First-principles data

Calculations on a ferroelectric Pca2_1 Hf0.5Zr0.5O2(001) film sandwiched between Ti-terminated TiN(111) electrodes under short-circuit conditions (8 cation planes thick, ordered alloy, rock-salt TiN strained to fit the film, abrupt single-domain model, polarization counted from cubic fluorite, polarized from bottom to top, with one O vacancy between cation planes 4 and 5 from the bottom, on a site that is fourfold in the bulk, one per 79 Å², neutral cell, planes counted from the interface that the polarization points away from) with r²SCAN+rVV10 (remark: not checked against measurements; the film became distorted at an interface) yield an out-of-plane polar cation–anion displacement in cation layer 2 of 0.25 Å, an out-of-plane polar cation–anion displacement in cation layer 3 of 0.26 Å, an out-of-plane polar cation–anion displacement in cation layer 4 of 0.26 Å, an out-of-plane polar cation–anion displacement in cation layer 5 of 0.26 Å, an out-of-plane polar cation–anion displacement in cation layer 6 of 0.26 Å and an out-of-plane polar cation–anion displacement in cation layer 7 of 0.18 Å. Calculations on the short-circuited W(110)/Pca2_1-Hf0.5Zr0.5O2(001)/W(110) heterostructure (8 cation planes thick, ordered alloy, bcc W strained to fit the film, single domain, polarization counted from cubic fluorite, with Si in place of all the outermost cations at its top interface, polarized away from the top interface, planes counted from the interface that the polarization points away from) with r²SCAN+rVV10 (remark: not checked against measurements; an interface reacted) yield an out-of-plane polar cation–anion displacement in cation layer 2 of 0.24 Å, an out-of-plane polar cation–anion displacement in cation layer 3 of 0.28 Å, an out-of-plane polar cation–anion displacement in cation layer 4 of 0.30 Å, an out-of-plane polar cation–anion displacement in cation layer 5 of 0.30 Å, an out-of-plane polar cation–anion displacement in cation layer 6 of 0.31 Å and an out-of-plane polar cation–anion displacement in cation layer 7 of 0.31 Å. With r²SCAN+rVV10, we obtain for a polar orthorhombic Hf0.5Zr0.5O2(001) thin film (space group Pca2_1) with silicon-terminated CoSi2(001) top and bottom electrodes shorted together (8 cation planes thick, ordered alloy, fluorite-type CoSi2 strained to fit the film, abrupt single-domain model, polarization counted from cubic fluorite, with 1 O removed for each outermost cation at its top interface, polarized away from the top interface, planes counted from the interface that the polarization points away from) (remark: not checked against measurements; the electrode is strained by up to 5.1%) an out-of-plane polar cation–anion displacement in cation layer 2 of 0.28 Å, an out-of-plane polar cation–anion displacement in cation layer 3 of 0.29 Å, an out-of-plane polar cation–anion displacement in cation layer 4 of 0.29 Å, an out-of-plane polar cation–anion displacement in cation layer 5 of 0.29 Å, an out-of-plane polar cation–anion displacement in cation layer 6 of 0.30 Å and an out-of-plane polar cation–anion displacement in cation layer 7 of 0.29 Å.